First-principles data

Within DFT (r2SCAN), B7N5P2 [R3m] (+1.5% biaxial strain in (11-20), no Poisson relaxation) is found to have a ⟨dNN⟩ of 1.624 Å, a minimum distance from N to its nearest neighbors of 1.571 Å and a maximum first-shell bond length around nitrogen of 1.700 Å.

Within DFT (PBEsol), Co3Ni2Rh [Amm2] (+2.4% biaxial strain in (001), no Poisson relaxation) is found to have a ⟨dNN⟩ of 2.503 Å, a minimum distance from Ni to its nearest neighbors of 2.487 Å and a maximum first-shell bond length around nickel of 2.653 Å.

A nanosheet of tin disulfide (+1% equibiaxial in-plane strain) was studied in DFT (r2SCAN), where its ⟨dNN⟩ equals 2.585 Å, its thickness excluding van der Waals radii equals 2.900 Å, its minimum distance from S to its nearest neighbors equals 2.585 Å and its maximum first-shell bond length around sulfur equals 2.585 Å.

Within DFT (r2SCAN), delta-Al3Ni2 [P-3m1] (+3% shear strain between [1-100] and [11-20]) is found to have a ⟨dNN⟩ of 2.405 Å, a minimum distance from Ni to its nearest neighbors of 2.393 Å and a maximum first-shell bond length around nickel of 2.747 Å.